DFT results

amorphous indium-zinc oxide (1:3 In:Zn), Zn atom (bonded to 4 O; 3.74 Å from the defect) at interstitial H (charge -1; as H on metal; nearest metals Zn at 1.6 Å, Zn at 1.7 Å, In at 2.7 Å, Zn at 2.7 Å and In at 2.8 Å)
functional: HSE06 on r²SCAN geometries
remark: such values missed their lab check; a learned potential made the glass; usually not the lowest form at this charge
⁶⁷Zn quadrupolar coupling constant C_Q: 20.5 MHz